First-principles data

[HSE06 hybrid DFT] ordered Ga0.875Al0.125As in F-43m, #216, N on the As site, ordered-alloy host, Wyckoff position 16e, coordinated by 1 Al and 3 Ga (mean bond length 2.45 Å): only stable charge = 0.00 e
[DD-RSH-CAM] ordered ZnSe0.25S0.75 in P-43m, #215, O on the S site, chemically ordered alloy: only stable charge = 0.00 e
[DD-RSH-CAM] BiSbTe3 in P2/m, #10, S on the Te site, ordered alloy, 2n site, 1 Sb + 2 Bi nearest neighbours at a mean 3.04 Å (remark: this method missed its lab check): only stable charge = 0.00 e
[DD-RSH-CAM] rhombohedral Sb2Te3, Bi on the Sb site (remark: this method missed its lab check): only stable charge = 0.00 e